CaTi2O4 [Cmcm, #63], Fe_{Ti}, substitution level 1/12 | LDA (remark: doubtful: it includes the strain energy of another functional's geometry) | substitution energy E_sub: 3.98 eV
NaCuMnSe2 [Cm, #8] | r²SCAN | largest local spin magnetic moment μ_spin: 4.168 μ_B